First-principles data

Task: estimate the PBEsol result for tetragonal Ti1 W2 (space group #139).
Answer: heat of formation -0.06 eV/atom

Task: estimate the PBEsol result for tetragonal Ga1 Ni2 Ti3 (space group #123).
Answer: heat of formation -0.42 eV/atom

Task: estimate the LDA result for tetragonal Ba1 Br1 K1 Se1 (space group #123).
Answer: heat of formation -1.99 eV/atom

Q: What does HSE06 give for orthorhombic Co2 Gd1 Lu1 Si2 (space group #74)?
A: The heat of formation is -0.61 eV/atom.